Computed values

Crystal  Space group  Method  Bulk modulus [GPa]
NaTeOF5  P1  r2SCAN  11
monoclinic potassium trichloride  P2₁/c  r2SCAN+rVV10  13
Li2Cd2In  R3m  PBEsol  43
LiMg4Sn2  P4/mmm  PBEsol  40
GeF3  P21/c  r2SCAN  22
orthorhombic Ti₃K₄O₆F₄  Fmm2  r2SCAN+rVV10  78
Pt2CuZn  Fm-3m  PBEsol  218
rhombohedral Zn₁₅Tm₂Li₂  R3̄m  r2SCAN  87
tetragonal Ni₄YB₄  P4₂/n  r2SCAN  203
monoclinic PbSr₂K₂O₅  C2/m  r2SCAN  70
tau-manganese aluminum  -  r2SCAN  97
orthorhombic lithium molybdate  Pmn2₁  r2SCAN+rVV10  33